First-principles data

formula & symmetry & functional & Cr 3d PDOS at E$_{F}$ (states/eV/Cr atom) & Rh 4d PDOS at E$_{F}$ (states/eV/Rh atom) \\
\hline
CrMg$_{2}$Rh$_{9}$ & P4/mmm, #123 & DFT (r2SCAN) & 0.86 & 0.98 \\